Calculated properties

Calculations on Au3In4Bi3 [P3m1] with PET-MAD-S 1.6 (machine-learned potential) yield a lowest optical phonon at the zone centre (negative if imaginary) of 12.18 cm⁻¹. Calculations on TaNbSi [Fmmm] with PET-MAD-S 1.6 (machine-learned potential) yield a lowest optical phonon at the zone centre (negative if imaginary) of 125.0 cm⁻¹. With PBEsol, we obtain for Cd5S2Se2Te [Cm] a lowest optical phonon at the zone centre (negative if imaginary) of 31.11 cm⁻¹. With PET-MAD-S 1.6 (machine-learned potential), we obtain for InPS2Se2 [C2] a lowest optical phonon at the zone centre (negative if imaginary) of 51.84 cm⁻¹. Calculations on BaSr4O5 [C2/m] with MACE-MPA-0 (machine-learned potential) yield a lowest optical phonon at the zone centre (negative if imaginary) of 76.78 cm⁻¹. With rVV10, we obtain for Ga2Te5 [C2/m] a lowest optical phonon at the zone centre (negative if imaginary) of 40.82 cm⁻¹. Calculations on Fe13Si2 [C2/m] with r2SCAN (remark: doubtful) yield a lowest optical phonon at the zone centre (negative if imaginary) of 141.8 cm⁻¹. With PET-OMat-S (machine-learned potential), we obtain for ordered Sc0.5In0.25Al0.25N [P4mm] a lowest optical phonon at the zone centre (negative if imaginary) of -180.7 cm⁻¹.